Computed values

HZO in Pc, Co-on-Hf substitution, polar orthorhombic phase, Hf and Zr in alternate (001) planes, charge -2, spin 3/2, about C1 symmetry, nucleus: O with 2 Zr at 1.98 to 2.08 Å and 1 Co at 2.13 Å, 2.13 Å from the atom with the most spin, mean of 2 alike; HSE06 hybrid DFT; ¹⁷O A-tensor eigenvalue of smallest magnitude: -8.04 MHz; principal component of A(¹⁷O) with the second-largest magnitude: -8.60 MHz; ¹⁷O HFC principal value A_ii (greatest in magnitude): -15.1 MHz; A_iso^core(¹⁷O): 1.26 MHz
β-Si3N4(0001) with a mixed termination of 6.0 NH2 nm⁻² and 6.0 NH nm⁻², etch step (*N)SiF3 + COF2(g) → *N(COF) + SiF4(g) (COF2 breaking the last Si-N back bond; once the site has reacted with 2 HF; the site also has a dative bond), A_cell = 1.50 nm²; HSE06-D3(BJ)//r²SCAN+rVV10 with a ωB97M-V cluster correction (remark: not checked against measurements; other bonds change too; the by-product is still bonded; the reference surface relaxed to a lower form); ΔE_rxn from isolated reactants to adsorbed products (before desorption): -1.07 eV; desorption energy of the gas-phase product: 0.11 eV
the gas-phase dissociative ionization e⁻ + WCl4Br → WCl3Br + Cl⁺ + 2 e⁻; CCSD(T)//ωB97X-D3(BJ) (remark: not checked against measurements; some of this molecule's thresholds have a large triples correction); thermochemical threshold at 0 K: 15.61 eV
amorphous indium-gallium oxide (1:1 In:Ga), O atom (bonded to 2 In and 1 Ga; 3.96 Å from the defect) at an O vacancy (charge 0; the missing O was bonded to 3 Ga; nearest metals Ga at 1.5 Å, Ga at 1.6 Å, Ga at 2.4 Å, In at 3.4 Å and Ga at 3.4 Å); LAK on r²SCAN geometries (remark: such values missed their lab check; a learned potential made the glass); ¹⁷O quadrupolar coupling constant C_Q: 3.77 MHz
cubic yttrium oxide, complex formed by an O vacancy defect and a Zr-on-Y substitution, -1 charge state, on the yttrium site with 6 oxygen neighbors between 2.25 and 2.33 Å; r2SCAN meta-GGA (remark: such values missed their lab check; the ground state's spin is unsure); initial-state ΔBE(O 1s) vs. defect-free crystal (single atom at r = 6.5 Å from defect center): -0.34 eV
amorphous gallium-zinc oxide (5:1 Ga:Zn), Ga atom (bonded to 4 O at 1.82 to 1.91 Å), defect-free, melt-quenched sample 4; r2SCAN meta-GGA (remark: such values missed their lab check; a learned potential made the glass); ⁷¹Ga QCC (C_Q): 15.8 MHz; η (EFG): 0.79
surface reaction SiF4_ads → SiF3_ads + F_ads on CoSi2(110), Co/Si termination; rev-vdW-DF2; d(Si–F) at the transition state for the bond being cleaved: 1.72 Å; imaginary frequency of the transition state (magnitude, rigid slab): 72 cm^-1; net QTAIM charge on the adsorbate in the transition state: -0.51 e; ZPE(TS) − ZPE(reactant state): -0.04 eV
monoclinic gallium oxide, complex formed by a Si-on-Ga substitution and a Li-on-Ga substitution, charge 0, spin 1/2, on the Ga site with 4 O at a mean 1.84 Å and the Ga site with 4 O at a mean 1.84 Å, about C1 symmetry, nucleus: Si with 4 O at 1.60 to 1.67 Å, part of the defect, 4.64 Å from the atom with the most spin; HSE06 hybrid DFT (remark: the isotropic part lacks core polarization); weakest principal silicon-29 hyperfine coupling: -0.18 MHz; ²⁹Si principal hyperfine coupling constant (intermediate in magnitude): 0.20 MHz; ²⁹Si A-tensor eigenvalue of greatest magnitude: 0.23 MHz
AlN(10-10) with one NH2 adsorbed at each top-layer Al site and one H at each top-layer N site, O atom (in C5H7O2, which has no bond to the surface; bonded to C; accepting 3 H bonds from N; one of 2 alike) of reacted acetylacetone (enol) (split into C5H7O2 (with no bond to the surface) and H (on N)), coverage = 1.08/nm2; HSE06 ΔSCF on r²SCAN+rVV10 geometries (remark: not checked against measurements; other products may be lower); ΔBE(O 1s) relative to gas-phase acacH (O bonded to C): -2.35 eV
the aqueous equilibrium [Co(C2H8N2)(H2O)4]³⁺ + C2H8N2 ⇌ [Co(C2H8N2)2(H2O)2]³⁺ + 2 H2O, ligand, in any protonation state: ethylenediamine; DLPNO-CCSD(T)/CBS//B3LYP-D4 plus ωB97M-V/SMD solvation with no outer waters (remark: the same calculation in ωB97M-V/SMD missed its lab check; the method's mean absolute error on like measurements is 9.5 log units); log K for binding at 25 °C: 26.3
unimolecular decomposition of TaCl4Br(g) to TaCl3Br(g) and Cl(g); CCSD(T)//ωB97X-D3(BJ) (remark: not checked against measurements); bond dissociation energy (BDE) at 0 K: 3.58 eV
amorphous In-Ga-Zn oxide (In:Ga:Zn = 10:1:1), O atom (bonded to 3 In; to 4 In without the defect; 2.64 Å from the defect) at an O vacancy (charge +2; the missing O was bonded to 4 In; nearest metals In at 2.3 Å, In at 2.5 Å, In at 2.5 Å, In at 3.1 Å and In at 3.6 Å); LAK on r²SCAN geometries (remark: such values missed their lab check; a learned potential made the glass; the sign means little, as η is near 1); ¹⁷O quadrupolar coupling constant C_Q: -3.63 MHz
α-cristobalite SiO2(101) with 4.9 single silanols per nm², C atom (in C4H9O2Sb; bonded to 3 H and C; one of 2 alike) of the adsorbed product of the step O-Sb(OEt)2* + H → O-Sb(OEt)(OCHMe)* + H2 (earlier: Sb(OEt)3 binds at O-H and loses OEt as EtOH), coverage 0.61 per nm²; r²SCAN on r²SCAN+rVV10 geometries (remark: the product may have lower forms; less sure, as electrons probably drifted into a level that the hole pulls down); atoms-in-molecules (AIM) charge on C with the core vacancy present and its charge counted: -1.12 e; core-hole-induced increase in the adsorbate's Bader electron count (overestimates CT): 0.06
hexagonal boron nitride, complex formed by a C-on-N substitution and a C-on-B substitution, at the measured lattice, charge 0, C2v symmetry, local vibrational mode: the only one, shared by the defect's C and C; HSE06 hybrid DFT (remark: may lie within the host's longitudinal optical band); ω_harm: 1606 cm^-1
the gas-phase abstraction SiHCl3 + GeH3 → SiHCl2 + GeH3Cl; ωB97M-V//ωB97X-D3(BJ); enthalpy of reaction at 298 K: 60.5 kJ mol⁻¹; free enthalpy of reaction Δ_rG at 100 °C and 1 bar: 54.3 kJ mol⁻¹; free enthalpy of reaction Δ_rG at 200 °C and 1 bar: 52.7 kJ mol⁻¹; free enthalpy of reaction Δ_rG at 300 °C and 1 bar: 51.2 kJ mol⁻¹; free enthalpy of reaction Δ_rG at 400 °C and 1 bar: 49.6 kJ mol⁻¹
amorphous gallium-zinc oxide (1:5 Ga:Zn), O atom (neighbours Ga at 1.80 Å (which has 3 O), Zn at 2.06 Å (4 O), Zn at 2.11 Å (4 O), Zn at 2.16 Å (4 O); 2.41 Å from the defect) at an O vacancy (charge +2; the missing O was bonded to 2 Ga and 1 Zn; nearest metals Ga at 1.9 Å, Zn at 2.2 Å, Zn at 3.3 Å, Zn at 3.5 Å and Zn at 3.5 Å), spectrum broadened by 1 eV, photon energies calibrated using the experimental ZnO peak; r²SCAN with a full core hole (remark: not checked against measurements; a learned potential made the glass; includes a lasting rearrangement of the glass); O K-edge XANES peak height (absolute cross section, peak 1 of 4): 1.03 Mb; O K-edge XANES peak height (absolute cross section, 2nd of 4 peaks): 0.84 Mb; photoabsorption cross-section σ at the 3rd of 4 O K-edge peaks: 0.59 Mb; O K-edge NEXAFS peak height (absolute cross section, 4th of 4 peaks): 0.44 Mb